Simulation summary

Within DFT-r2SCAN, BC$_{2}$TiV$_{2}$ (space group Cmcm, #63) is found to have a net magnetic moment μ of 0.00 μB/atom. Within DFT-r2SCAN, the point defect $\mathrm{V_{O}}$[0] in MnO$_{6}$Ta$_{3}$ (space group C2/m, #12) is found to have a change in net spin moment caused by a single vacancy of 0.12 μ_B. Within DFT-HSE06, HfO$_{6}$Ti$_{2}$ (space group Pbcn, #60) is found to have a ΔH$_{f}$ of -3.33 eV per atom. BaGeIr$_{2}$Si (space group P4/nmm, #129) was studied in DFT-r2SCAN, where its bulk modulus equals 81 GPa. Be$_{8}$Mg$_{8}$P$_{32}$PbSn$_{15}$ (space group P1, #1) was studied in r²SCANh, where its average volume per atom equals 22.2 Å^3/atom. Within HSE06+D3, NdYSeS2 (space group Pnma) is found to have an average volume per atom of 22.4 Å^3/atom. VS (space group P42/mcm) was studied in r²SCAN+rVV10, where its net magnetic moment μ equals 0.00 μB/atom. Within r²SCAN+rVV10, Al$_{3}$C (space group R$\bar{3}$m, #166) is found to have a modulus of elasticity in shear of 74 GPa and a Young's modulus of 184 GPa. Within DFT-r2SCAN, a (0001) slab of Hf$_{3}$N$_{4}$Na$_{2}$ (space group R$\bar{3}$m, #166) is found to have a specific surface energy of 0.46 J/m2. Al$_{2}$Ir$_{4}$Si$_{2}$Sr (space group P4/mmm, #123) was studied in DFT-r2SCAN, where its mass per unit volume equals 11.33 g/cc, its energy relative to the most stable decomposition products equals 37 meV per atom, its cohesion energy equals 6.16 eV per atom and its DOS(E$_{F}$) equals 0.18 per eV per atom. silver monofluoride (space group P6$_{3}$/mmc, #194) was studied in r²SCAN+rVV10, where its mass per unit volume equals 7.66 g/cc, its energy relative to the most stable decomposition products equals -14 meV per atom and its cohesion energy equals 3.20 eV per atom. In the lab, AgF (Fm-3m) shows a density of 7.076 g/cm³ (293 K) and a cohesive energy of 571 kJ/mol (heats of formation). AlSb$_{3}$ (space group P6$_{3}$mc, #186) was studied in r²SCAN+rVV10, where its mass per unit volume equals 4.15 g/cc, its energy relative to the most stable decomposition products equals 184 meV per atom and its cohesion energy equals 2.97 eV per atom. Within DFT-r2SCAN, Co$_{5}$Ga$_{2}$La$_{2}$ (space group R$\bar{3}$m, #166) is found to have a bulk modulus of 99 GPa. Within the study of a defect (r²SCAN, against HSE06's band edges), the point defect $\mathrm{H_{i}}$ in O$_{7}$Ta$_{2}$Zr (space group Cm, #8) is found to have a ΔH$_{f}$ of the defect at E$_{F}$ = E$_{VBM}$ + E$_{g}$/2 in its most favorable growth limit of 0.09 eV. Within r²SCAN+rVV10, EuIn$_{12}$S$_{7}$Se$_{7}$Zn (space group R3, #146) is found to have a mass per unit volume of 4.95 g/cc, an energy relative to the most stable decomposition products of 163 meV per atom and a cohesion energy of 3.39 eV per atom. Li2WO4 (space group I41/amd) was studied in DFT-r2SCAN, where its net magnetic moment μ equals 0.00 μB/atom.